Cs3Mg2PuCl9 (P-3m1, no. 164)
functional: r2SCAN+rVV10
valence-band separation E_v1 − E_v2 within the VBM spin channel: 0.00 eV

Mg15Si (P-6m2, no. 187)
functional: r2SCAN
absorptive part ε_2 of the interband dielectric function averaged from 800 to 2500 nm: 80

ZnSb2O3Cl2 (Pnma, no. 62)
functional: r2SCAN+rVV10
hole eff. mass (a direction): 1.8 m_e
b-axis hole effective mass: 7.8 m_e
c-axis hole effective mass: 9.6 m_e

BaMg2GaSi (I4mm)
functional: r2SCAN
Im ε_inter at ħω = 0.5 eV: 9.5
Im ε_inter at ħω = 0.75 eV: 10
Im ε_inter at ħω = 1 eV: 17
Im ε_inter at ħω = 1.25 eV: 19
Im ε_inter at ħω = 1.5 eV: 20
Im ε_inter at ħω = 2 eV: 17

Sc2ZrN2 (R-3m, no. 166)
functional: r2SCAN
Im ε_inter at ħω = 0.5 eV: 62
Im ε_inter at ħω = 0.75 eV: 57
Im ε_inter at ħω = 1 eV: 34
Im ε_inter at ħω = 1.25 eV: 32
Im ε_inter at ħω = 1.5 eV: 19
Im ε_inter at ħω = 2 eV: 12

KCoBr2F (P21/m)
functional: r2SCAN+U+rVV10
volume per atom: 23.2 Å³ per atom

RbH2PO4 (I-42d)
functional: r2SCAN
V_zz(Rb): -3.01 ×10²¹ V/m²
η_Q(Rb): 0.00
magnitude of the Rb quadrupole coupling constant: 9.72 MHz
highest-frequency Rb NQR line: 4.86 MHz
V_zz(H): 0.48 ×10²¹ V/m²
η_Q(H): 0.13

PbZrO3 (P21/c, no. 14)
functional: r2SCAN
effective electron mass in the b direction: 0.92 m_e
electron effective mass m_e* at 8° to [10−1]: 1.1 m_e
electron effective mass m_e* at 12° to [101]: 1.4 m_e